r²SCAN+rVV10 predicts that HgK₆Te₄ [P6₃mc, no. 186] has a heat of formation of -1.1 eV atom⁻¹.